Calculated properties

An unsupported 1.12-nm-thick nanosheet with (110) faces, made of W (Im-3m) (5 layers of atoms, upper face decorated with ordered nitrogen adatoms at an areal density of 7 nm⁻²) was studied in r²SCAN, where its z(N) − z(highest film atom) equals 1.06 Å and its smallest N adatom–W nearest-neighbour separation equals 1.99 Å.
An unsupported 1.1-nm-thick nanosheet with (100) faces, made of intermetallic CuAl₂ (I4/mcm) (atomic layers: 11, termination: Al on both faces, as-cut spacing to next Al layer: 1.09 Å, adsorbate: ordered N on top face, coverage: 3.5 atoms/nm²) was studied in r²SCAN (remark: partly reconstructed from the ideal cut), where its z(N) − z(highest film atom) equals 0.12 Å and its smallest N adatom–Al nearest-neighbour separation equals 1.90 Å.